Calculated properties

compound, symmetry, system, theory, remark, result
Zr2Co12Si7, P-6, "Sb substituting for Si (site 1 of 3), 1 in 14", DFT-LDA, "doubtful: the moment doesn't fit the electron count, so bands are partly filled on this k-mesh", calculated gap between filled and empty levels 0.000 eV
WMoS3Te, R3m, "neutral S vacancy (site 3 of 3), 24-atom cell", AK13, -, calculated gap between filled and empty levels 0.138 eV
intermetallic SrCaAgBi, "F-43m, cubic", "Sn dopant on a Bi site (Sn_Bi), 1 out of 8", GGA-PBEsol, -, calculated gap between filled and empty levels 0.000 eV
V2OF4, P-1, "neutral O interstitial, 28-atom cell", GGA-PBEsol, doubtful: it relaxed to a cell whose proportions differ from the given one's by over 8%, calculated gap between filled and empty levels 0.115 eV
GaBAs2, "P3m1, trigonal", "neutral As vacancy (V_As) (next to 3 B and 1 Ga), simulation box of 36 atoms", BLYP, -, calculated gap between filled and empty levels 0.000 eV
scandium titanium copper oxide (Sc11Ti2Cu13O26), "P-1, triclinic", close dopant pair, r2SCAN0, -, calculated gap between filled and empty levels 3.549 eV; net spin moment of the cell 2 μB; largest spin moment on one atom 0.786 μB
alpha-CaF2, -, "K dopant on a Ca site (K_Ca), with 12.5% potassium", GGA-PBEsol, -, calculated gap between filled and empty levels 0.000 eV
ScOF, "Pnma, orthorhombic", "N dopant on an O site (N_O), 1 out of 16", r2SCAN0, -, calculated gap between filled and empty levels 4.062 eV; net spin moment of the cell 1 μB; largest spin moment on one atom 0.760 μB
monoclinic ZnAs2, -, "Pt dopant on a Zn site (Pt_Zn) (site 2 of 2), 1 out of 8", GGA-PBEsol, -, calculated gap between filled and empty levels 0.000 eV
In5AlP4Sb2, "P1, triclinic", "As dopant on a P site (As_P) (site 2 of 4), 1 out of 8", r2SCAN+SOC, -, calculated gap between filled and empty levels 0.069 eV
HgZn4S2Te3, R3m, "neutral S vacancy (site 2 of 2), 40-atom cell", rMS-RPBEl, -, calculated gap between filled and empty levels 0.183 eV
reidite (ZrSiO4), -, "Pd dopant on a Zr site (Pd_Zr), 1 out of 4", DD-RSH-CAM, -, calculated gap between filled and empty levels 4.009 eV